Computed values

Crystal & Symmetry & Theory & max. atomic spin moment m_s [μB] \\
\hline
triclinic CIn10N11Sc2 & P1 & DFT (r2SCAN) & 0.592 \\